Calculated properties

- isolated neutral F–Zn diatomic system, lowest-lying state found, measured from the free-atom dissociation limit: scalar-relativistic LDA (remark: not checked against measurements) interaction energy (0.45 Å apart) 714.9 eV, interaction energy (0.5 Å apart) 514.5 eV, interaction energy (0.6 Å apart) 284.0 eV, interaction energy (0.7 Å apart) 167.0 eV, interaction energy (0.8 Å apart) 100.8 eV, interaction energy (0.9 Å apart) 59.25 eV
- isolated neutral Y–Cs diatomic system, lowest-lying state found, measured from the free-atom dissociation limit: scalar-relativistic MP2 (remark: not checked against measurements) interaction energy (0.35 Å apart) 8319.9 eV, interaction energy (0.4 Å apart) 5705.8 eV, interaction energy (0.45 Å apart) 4092.6 eV, interaction energy (0.5 Å apart) 3047.2 eV, interaction energy (0.6 Å apart) 1768.8 eV, interaction energy (0.7 Å apart) 1042.0 eV
- an isolated pair of neutral S and Rb atoms, lowest electronic state found, relative to the separate atoms: scalar-relativistic PBE0 (remark: not checked against measurements) interaction energy (0.2 Å apart) 10944.6 eV, interaction energy (0.25 Å apart) 6714.6 eV, interaction energy (0.3 Å apart) 4371.4 eV, interaction energy (0.35 Å apart) 3008.6 eV, interaction energy (0.4 Å apart) 2170.0 eV, interaction energy (0.45 Å apart) 1601.4 eV
- isolated neutral Ar–Zn diatomic system, lowest-lying state found, measured from the free-atom dissociation limit: scalar-relativistic r2SCAN (remark: not checked against measurements) interaction energy (3 Å apart) 0.128 eV, interaction energy (3.25 Å apart) 0.056 eV, interaction energy (3.5 Å apart) 0.022 eV